Computed values

AlFe8 [I4/mmm] by PBEsol+DMFT → largest lasting moment of a d shell in the paramagnet 2.020 μB, largest instantaneous moment of a d shell 2.465 μB
ordered Sr1.5Ca0.5Zn [P4/mmm], (110) surface plane, 8.2 Å film by vdW-DF3-opt1 (remark: doubtful: it includes the strain energy of another functional's geometry) → surface energy 0.58 J/m²
NbFr2SeBr5 [I4mm], (100) surface plane, 3.8 Å film by HSE12 → ionization energy 6.82 eV
ordered Mo0.75W0.25S2 [Imm2] by TASK → theoretical band gap 1.10 eV
2H-WSe2 [P63/mmc], Al substituting for W, 1 in 8 by HSE06+D3(BJ) → substitution energy 3.11 eV
GST-124 [R3m], Fe atom occupying a Ge lattice site (FeGe), 1 in 4 by rev-vdW-DF2 (remark: doubtful) → net spin moment of the cell 3.997 μB, largest spin moment on one atom 3.002 μB
elemental selenium, thin film exposing the (001) face, about 11 Å thick, with Te for the outermost Se by HSE06+D3(BJ) (remark: doubtful: the cells may differ in a second way, such as a distortion that only some of them made, so their differences needn't come from the stated change) → work function 5.30 eV
ordered LaCuGe0.5Sn0.5 [P-6m2], neutral Sn antisite on the Ge site (SnGe), 24-atom cell by DFT (PBEsol) → density of states within about 0.4 eV of the Fermi level 0.516 states/eV per atom
ordered AuAlS0.5Te1.5 [P1] by vdW-DF-cx → theoretical band gap 1.37 eV
Al5CuTa2 [P4/mmm], neutral Cu vacancy defect (VCu), 32-atom cell by HSE03 → density of states within about 0.4 eV of the Fermi level 0.423 states/eV per atom
Zn3Au2 [Fdd2], (010) surface plane, 13.2 Å film by r2SCAN meta-GGA → surface energy 0.96 J/m²
CaRhGa3 [I4mm], (100) surface, 12.6 Å film by OFR2 (remark: doubtful: it includes the strain energy of another functional's geometry) → surface energy 1.12 J/m²